- PbSbO2F (P2_1/m): rVV10 mean distance from the Pb site to its 4 nearest neighbours 2.484 Å